{"formula": "Ag₂CuAl", "sg": "P4mm, No. 99", "xc": "r²SCAN", "⟨V_Bader⟩(Ag) [Å^3]": 18.0, "⟨V_Bader⟩(Cu) [Å^3]": 15.7, "⟨V_Bader⟩(Al) [Å^3]": 8.8}